optB88-vdW//rev-vdW-DF2 gives Al(iPr-amd) adsorbed on Al-terminated θ-CuAl2(001) (iPr-amd: N,N'-diisopropylacetamidinate) (remark: the same calculation in rev-vdW-DF2 missed its lab check) a formation energy referenced to solid Al and gas-phase CH4, NH3 and H2 of 4.88 eV.